{"compound": "TiSi4TaC6", "space_group": "P3m1", "system": "+2.4% biaxial strain in the (10-10) plane, other dimensions held", "method": "HSE06 hybrid DFT", "remark": "doubtful: the average over energy may be far from the value at the Fermi level itself, and can even change the other way", "density of states within about 0.4 eV of the Fermi level [states/eV per atom]": 0.148}
{"compound": "TiHfTaGe6", "space_group": "P2", "system": "at 3 GPa", "method": "MACE-MPA-0 (machine-learned potential)", "volume [Å³/atom]": 16}